First-principles data

Q: What does r2SCAN ΔSCF give for an O atom (neighbours Zn at 1.94 Å (which has 4 O), Zn at 2.13 Å (4 O), In at 2.14 Å (6 O), In at 2.22 Å (3 O); 2.91 Å from the defect) at an O vacancy with one H 2.6 Å away (charge -1; as H on metal; the missing O was bonded to 2 In and 1 Zn; the metals nearest to the vacant site are In at 1.5 Å, In at 1.9 Å, Zn at 3.3 Å, Zn at 3.4 Å and Zn at 3.5 Å) in low-density a-InGaZnO4 model with ρ = 5.53 g·cm⁻³ (remark: not checked against measurements; a learned potential made the glass; the structure isn't a minimum in HSE06; metals trap two of the electrons, and in HSE06 such forms are almost never as stable as charge +1; without the cell's charged background, about 0.2 eV higher per unit of positive charge)?
A: The O 1s binding energy relative to the average for oxygen in the defect-free film is -0.05 eV.